formula; symmetry; case; method; remark; formation energy [eV]
ordered Si0.5Ge0.5; P1; neutral Si vacancy (VSi) (site 4 of 4), 32-atom simulation cell, Ge-rich chemical potentials; r²SCAN; doubtful: it includes the strain energy of another functional's geometry; 3.4
ordered In0.5Ga0.5N; P-4m2; neutral In vacancy (VIn), relative to the pure elements, supercell of 32 atoms; LDA; doubtful: it includes the strain energy of another functional's geometry; 6.3
ordered Sn0.5Si0.5C; P3m1; neutral interstitial H (H_i), relative to the pure elements, supercell of 32 atoms; PBE; doubtful: it includes the strain energy of another functional's geometry; 2.3
Cd2Li4PbSn; R-3m; neutral Sn vacancy (VSn), relative to the pure elements, supercell of 32 atoms; PBE; doubtful; 1.1
BN (boron nitride); Cmc21; neutral N vacancy (VN), (11-20) biaxial strain ε = +1%, 32-atom cell, N-rich limit; PET-OMat-S (machine-learned potential); -; 5.6
Ge2O8SiSn; P2; neutral Ge vacancy (VGe) (site 2 of 2), relative to the pure elements, supercell of 24 atoms; MACE-MPA-0 (machine-learned potential); -; 10.3
NbO5Ta; Pm; neutral O vacancy (VO) (next to 1 Nb and 1 Ta), +2.4% biaxial epitaxial strain on (001) (ordered-phase indexing), 28-atom simulation cell, elemental phases as reference; MACE-MPA-0+D3(BJ) (machine-learned potential); -; 5.2
Ge3Mo2Nb2Si5; Amm2; neutral Si vacancy (VSi) (next to 1 Ge, 3 Mo, 2 Nb and 4 Si), relative to the pure elements, supercell of 36 atoms; optB88-vdW; doubtful: it includes the strain energy of another functional's geometry; 2.5
Al4AsP2Sb; P1; neutral As on the P site (AsP) (site 2 of 2), relative to the pure elements, supercell of 32 atoms; PBE; -; 0.2
phoenicochroite (CrO5Pb2); -; neutral interstitial H (H_i), relative to the pure elements, supercell of 32 atoms; r²SCAN; -; 0.1
CdGe2Li2Sn; R3m; neutral Ge on the Sn site (GeSn), relative to the pure elements, supercell of 24 atoms; SevenNet-l3i5 (machine-learned potential); -; 0.2
BSnTi2; P63/mmc; neutral Ti interstitial (Ti_i), relative to the pure elements, supercell of 32 atoms; PBEsol; -; 4.3
AsIn3PSb; Cm; neutral In vacancy (VIn) (next to 2 As, 1 P and 1 Sb), relative to the pure elements, supercell of 36 atoms; PET-OMat-S (machine-learned potential); -; 2.8
ordered CdS0.75Se0.25; P-43m; neutral S on the Se site (SSe), relative to the pure elements, supercell of 32 atoms; PET-OMAD-S (machine-learned potential); -; -0.2
LiMgN (lithium magnesium nitride); Pnma; neutral interstitial H (H_i), relative to the pure elements, supercell of 24 atoms; MACE-MPA-0 (machine-learned potential); -; 0.1
Al2GaInO6; R3; neutral Al on the Ga site (AlGa), relative to the pure elements, supercell of 40 atoms; SCAN; doubtful: it includes the strain energy of another functional's geometry; -3.2
SnGe2S3; P3m1; neutral Ge vacancy (site 2 of 2), 24-atom cell, from the pure elements; rev-vdW-DF2; doubtful: it includes the strain energy of another functional's geometry; 0.5
S6Se2Sn3Ti; Cm; neutral S on the Sn site (SSn) (next to 5 S and 1 Se), relative to the pure elements, supercell of 24 atoms; PBE; -; 2.4
Al2Ga4P5Sb; P1; neutral P vacancy (VP) (site 4 of 5), relative to the pure elements, supercell of 24 atoms; PBE; doubtful: it includes the strain energy of another functional's geometry; 2.7
CuPt-ordered GaP0.5As0.5; -; neutral Ga on the As site (GaAs), relative to the pure elements, supercell of 28 atoms; MACE-MPA-0 (machine-learned potential); -; 1.4
Li5Sn2; R-3m; neutral Li vacancy (VLi) (next to 4 Li and 4 Sn), 28-atom simulation cell, Sn-rich chemical potentials; r2SCAN+rVV10; doubtful: it includes the strain energy of another functional's geometry; 0.3
AsMg3Sb; Pmm2; neutral Mg interstitial (Mg_i), relative to the pure elements, supercell of 30 atoms; BLYP; doubtful: it includes the strain energy of another functional's geometry; 1.1
Ba2ZrSnO6; P4/mmm; neutral Ba interstitial, 30-atom cell, from the pure elements; SCAN; doubtful: it includes the strain energy of another functional's geometry; 8.8
inverse Heusler Mn2RuSi; F-43m; neutral Ru-on-Si antisite, 32-atom cell, from the pure elements; PBEsol; doubtful; 3.2
InGaSe2; P-3m1; neutral Ga vacancy, 32-atom cell, from the pure elements; rev-vdW-DF2; -; 2.2
CsMn2P2; I4/mmm; neutral Cs vacancy (VCs), relative to the pure elements, supercell of 25 atoms; PBEsol; doubtful: the run may have ended in a false, metastable or unconverged electronic or spin state; 1.6
MgY2Te4; P-6m2; neutral Te vacancy (4-fold site), 28-atom cell, from the pure elements; PET-OMat-S (machine-learned potential); -; 3.5
BiSb3SeTe5; Cm; neutral Te-on-Sb antisite (site 2 of 3), 30-atom cell, from the pure elements; vdW-DF-C09; doubtful: it includes the strain energy of another functional's geometry; 0.9
HfSSe; P21/m; neutral Se vacancy, 24-atom cell, from the pure elements; optB88-vdW; doubtful: it includes the strain energy of another functional's geometry; 3.6
ordered Sn0.5Ge1.5Pb; I-4m2; neutral Pb vacancy (VPb), relative to the pure elements, supercell of 30 atoms; MACE-MPA-0 (machine-learned potential); -; 1.0
Mg2AlIn; P2/m; neutral Al vacancy, 32-atom cell, from the pure elements; LDA; doubtful: it includes the strain energy of another functional's geometry; 0.6
ordered Cd0.5Hg0.5Te; Cm; neutral Te vacancy (VTe) (site 5 of 6), relative to the pure elements, supercell of 36 atoms; PBEsol; -; 1.7